Compound; Space group; Case; Functional; Result
monoclinic Mg2Au9; C2/m, #12; (0 0 1) slab, slab thickness = 18.7 Å; HSE06; density of states within about 0.2 eV of the Fermi energy 0.232 states/eV per atom
tetragonal Hf3Si; I4/mmm, #139; -; PBEsol; volume per atom 19.0 Å^3/atom